Relaxed structures from a DFT study of the etch step CH3Cl(g) → CH3 (on 1 S) + Cl (on 1 Zn) (CH3Cl breaking its C-Cl bond) on bare zinc-blende ZnS(110)

They can include metastable forms and reference structures, such as a clean host or a free molecule. Learned potentials proposed many of the starting structures, and made any amorphous part.

A slab (CClH3S30Zn30), relaxed in r2SCAN+rVV10 with the first 24 atoms held:
65
Lattice="11.3905 0 0 0 10.7391 0 0 0 25" pbc="T T F"
S 1.898 3.935 6
S 5.695 3.935 6.001
S 9.492 3.935 6
S 1.898 9.304 6
S 5.695 9.304 6.001
S 9.492 9.304 6
Zn 0 5.002 6.551
Zn 3.797 5.002 6.551
Zn 7.594 5.002 6.551
Zn 0 10.372 6.551
Zn 3.797 10.372 6.551
Zn 7.594 10.372 6.551
S 0 1.351 8.039
S 3.797 1.351 8.039
S 7.594 1.351 8.039
Zn 1.899 2.705 7.959
Zn 5.695 2.704 7.959
Zn 9.492 2.705 7.959
S 0 6.721 8.039
S 3.797 6.72 8.039
S 7.594 6.72 8.039
Zn 1.899 8.074 7.959
Zn 5.695 8.073 7.959
Zn 9.492 8.074 7.959
Zn 0.003 0 9.933
Zn 3.795 -0.001 9.944
S 1.898 4 9.933
S 5.696 4.002 9.933
S 9.493 4.002 9.933
Zn 0.002 5.367 9.93
Zn 3.796 5.365 9.93
Zn 7.594 5.366 9.929
S 1.898 9.375 9.928
S 5.694 9.376 9.927
S 9.492 9.377 9.931
Zn 7.592 10.738 9.932
S 0.002 1.349 11.831
S 3.797 1.334 11.836
S 7.591 1.353 11.83
S 0.007 6.728 11.817
S 3.794 6.718 11.821
S 7.591 6.733 11.812
Zn 1.912 2.694 11.902
Zn 5.679 2.694 11.897
Zn 9.495 2.699 11.902
Zn 1.911 8.093 11.907
Zn 5.679 8.082 11.895
Zn 9.497 8.072 11.897
Zn 3.786 5.002 13.306
Zn 7.603 5.016 13.289
Zn 11.389 5.01 13.296
Zn 0.011 10.361 13.313
Zn 7.598 10.352 13.29
Zn 3.803 10.502 13.525
S 5.702 3.954 13.849
S 1.89 3.937 13.86
S 9.491 3.942 13.859
S 1.902 9.297 13.863
S 5.704 9.293 13.853
S 9.496 9.3 13.861
Cl 3.767 1.259 15.598
H 6.051 1.809 15.763
H 5.721 0.111 16.278
C 5.403 1.147 16.331
H 5.3 1.484 17.358

A slab (CClH3S30Zn30), relaxed in r2SCAN+rVV10 with the first 24 atoms held:
65
Lattice="11.3905 0 0 0 10.7391 0 0 0 25" pbc="T T F"
S 1.898 3.935 6
S 5.695 3.935 6.001
S 9.492 3.935 6
S 1.898 9.304 6
S 5.695 9.304 6.001
S 9.492 9.304 6
Zn 0 5.002 6.551
Zn 3.797 5.002 6.551
Zn 7.594 5.002 6.551
Zn 0 10.372 6.551
Zn 3.797 10.372 6.551
Zn 7.594 10.372 6.551
S 0 1.351 8.039
S 3.797 1.351 8.039
S 7.594 1.351 8.039
Zn 1.899 2.705 7.959
Zn 5.695 2.704 7.959
Zn 9.492 2.705 7.959
S 0 6.721 8.039
S 3.797 6.72 8.039
S 7.594 6.72 8.039
Zn 1.899 8.074 7.959
Zn 5.695 8.073 7.959
Zn 9.492 8.074 7.959
Zn 0.002 0.006 9.937
Zn 7.595 0.001 9.934
S 1.898 3.995 9.939
S 5.695 3.997 9.931
S 9.487 3.997 9.935
Zn 3.797 5.358 9.922
Zn 7.591 5.367 9.93
Zn 11.386 5.356 9.923
S 1.899 9.383 9.919
S 5.696 9.382 9.929
S 9.495 9.38 9.93
Zn 3.798 0.007 9.953
S 0.006 1.348 11.843
S 7.594 1.351 11.834
S 3.802 6.732 11.797
S 7.586 6.74 11.808
S 11.386 6.717 11.805
S 3.796 1.329 11.864
Zn 1.914 2.693 11.917
Zn 5.683 2.689 11.895
Zn 9.497 2.698 11.91
Zn 1.899 8.071 11.867
Zn 5.683 8.106 11.91
Zn 9.492 8.075 11.896
Zn 0.007 5.015 13.301
Zn 3.8 5.027 13.28
Zn 7.618 5.025 13.284
Zn 0 10.347 13.311
Zn 7.584 10.36 13.31
Zn 3.77 10.466 13.523
S 5.709 3.97 13.831
S 1.874 9.24 13.834
S 9.5 3.947 13.863
S 1.912 3.96 13.865
S 5.69 9.305 13.877
S 9.483 9.296 13.861
Cl 3.204 0.826 15.784
H 5.274 1.945 16.059
H 3.878 3.055 16.149
C 4.279 2.097 16.461
H 4.259 1.98 17.539
